Computed values

At the HSE06 on r²SCAN geometries level, a Ga atom (bonded to 5 O; 2.48 Å from the defect) at an O vacancy (charge +2; the missing O was bonded to 3 Ga; nearest metals Ga at 2.2 Å, Ga at 2.5 Å, Ga at 2.5 Å, Ga at 3.0 Å and Ga at 3.6 Å) in amorphous form of Ga2O3 (remark: such values missed their lab check; a learned potential made the glass; the sign means little, as η is near 1) shows a ⁷¹Ga quadrupole coupling constant (C_Q) of 12.9 MHz. At the HSE06 on r²SCAN geometries level, a Ga atom (bonded to 4 O; 3.70 Å from the defect) at an O vacancy (charge 0; the missing O was bonded to 3 Ga; nearest metals Ga at 1.4 Å, Ga at 1.9 Å, Ga at 2.3 Å, In at 3.4 Å and Ga at 3.7 Å) in amorphous indium-gallium oxide (1:1 In:Ga) (remark: such values missed their lab check; a learned potential made the glass) shows a ⁷¹Ga quadrupole coupling constant (C_Q) of 13.9 MHz. According to LAK on r²SCAN geometries, a Ga atom (bonded to 5 O; 3.54 Å from the defect) at an O vacancy holding one H (charge +1; as H on metal; the missing O was bonded to 2 Ga and 1 Zn; nearest metals Ga at 1.6 Å, Zn at 2.3 Å, Ga at 2.8 Å, Ga at 2.8 Å and Ga at 3.2 Å) in amorphous Ga-Zn oxide (Ga:Zn = 5:1) (remark: such values missed their lab check; a learned potential made the glass) has a ⁷¹Ga quadrupole coupling constant (C_Q) of -16.9 MHz. According to LAK on r²SCAN geometries, a Ga atom (bonded to 5 O; 2.92 Å from the defect) at an O vacancy holding one H (charge +1; as H on metal; the missing O was bonded to 2 Ga; nearest metals Ga at 1.8 Å, Ga at 2.4 Å, Zn at 2.7 Å, Ga at 2.9 Å and Zn at 3.0 Å) in amorphous oxide with a metal composition of In:Ga:Zn = 1:4:1 (remark: such values missed their lab check; a learned potential made the glass) has a ⁷¹Ga quadrupole coupling constant (C_Q) of -29.0 MHz. At the r2SCAN meta-GGA level, a Ga atom (bonded to 4 O; 3.00 Å from the defect) at an O vacancy holding two H (charge 0; as two H on metals; the missing O was bonded to 2 Ga and 1 Zn; nearest metals Ga at 1.7 Å, Zn at 2.6 Å, Ga at 2.6 Å, Ga at 3.1 Å and Ga at 3.1 Å) in amorphous oxide with a metal composition of In:Ga:Zn = 1:2:1 (remark: such values missed their lab check; a learned potential made the glass; includes a lasting rearrangement of the glass) shows a ⁷¹Ga quadrupole coupling constant (C_Q) of 7.5 MHz and an EFG tensor asymmetry of 0.84. At the LAK on r²SCAN geometries level, a Ga atom (bonded to 5 O; 3.06 Å from the defect) at interstitial H (charge -1; as a hydroxyl; nearest metals Ga at 2.4 Å, Ga at 2.4 Å, Ga at 2.5 Å, In at 2.6 Å and Ga at 3.1 Å) in amorphous indium-gallium oxide (1:2 In:Ga) (remark: such values missed their lab check; a learned potential made the glass; metals trap two of the electrons, and in HSE06 such forms are almost never as stable as charge +1; includes a lasting rearrangement of the glass) shows a ⁷¹Ga quadrupole coupling constant (C_Q) of 8.3 MHz. At the r2SCAN meta-GGA level, a Ga atom (bonded to 4 O; 2.80 Å from the defect) at an O vacancy holding two H (charge +2; as one H on metal and a hydroxyl; the missing O was bonded to 2 Ga and 2 Zn; nearest metals Zn at 1.5 Å, Ga at 1.9 Å, Zn at 2.2 Å, Ga at 2.3 Å and Ga at 3.3 Å) in amorphous oxide with a metal composition of In:Ga:Zn = 1:3:2 (remark: such values missed their lab check; a learned potential made the glass; the sign means little, as η is near 1) shows a ⁷¹Ga quadrupole coupling constant (C_Q) of 16.9 MHz and an EFG tensor asymmetry of 0.93. According to LAK on r²SCAN geometries, a Ga atom (bonded to 4 O; to 5 O without the defect; 2.30 Å from the defect) at an O vacancy (charge 0; the missing O was bonded to 1 In, 2 Ga and 1 Zn; nearest metals In at 1.6 Å, Ga at 1.7 Å, Ga at 2.3 Å, Zn at 2.8 Å and Ga at 3.4 Å) in amorphous oxide with a metal composition of In:Ga:Zn = 2:3:1 (remark: such values missed their lab check; a learned potential made the glass) has a ⁷¹Ga quadrupole coupling constant (C_Q) of -17.0 MHz. According to LAK on r²SCAN geometries, a Ga atom (with a share of the trapped electrons; neighbours O at 1.86, 1.91 and 1.93 Å; nearest metal Zn at 2.43 Å; 1.45 Å from the defect) at an O vacancy (charge 0; the missing O was bonded to 1 Ga and 2 Zn; nearest metals Ga at 1.4 Å, Zn at 1.5 Å, Zn at 1.8 Å, Ga at 3.3 Å and Ga at 3.4 Å) in amorphous gallium-zinc oxide (1:1 Ga:Zn) (remark: such values missed their lab check; a learned potential made the glass) has a ⁷¹Ga quadrupole coupling constant (C_Q) of -23.5 MHz and an EFG tensor asymmetry of 0.34. At the r2SCAN meta-GGA level, a Ga atom (bonded to 5 O; 3.38 Å from the defect) at interstitial H (charge -1; as a hydroxyl; nearest metals In at 2.1 Å, In at 2.4 Å, In at 2.4 Å, In at 2.7 Å and In at 2.8 Å) in amorphous indium-gallium oxide (2:1 In:Ga) (remark: such values missed their lab check; a learned potential made the glass; the structure isn't a minimum in HSE06; it may ionize in a larger cell; metals trap two of the electrons, and in HSE06 such forms are almost never as stable as charge +1) shows a ⁷¹Ga quadrupole coupling constant (C_Q) of -17.8 MHz and an EFG tensor asymmetry of 0.59. At the LAK on r²SCAN geometries level, a Ga atom (bonded to 5 O at 1.87 to 2.18 Å) in amorphous indium-gallium oxide (1:5 In:Ga) (melt-quench model no. 4, without defects) (remark: such values missed their lab check; a learned potential made the glass) shows a ⁷¹Ga quadrupole coupling constant (C_Q) of -18.5 MHz. At the r²SCAN with semicore states level, a Ga atom (bonded to 4 O at 1.83 to 1.87 Å) (the lower in coupling of 2 such) in amorphous gallium-zinc oxide (2:1 Ga:Zn) (melt-quench model no. 3, without defects) (remark: such values missed their lab check; a learned potential made the glass) shows a ⁷¹Ga quadrupole coupling constant (C_Q) of -18.2 MHz.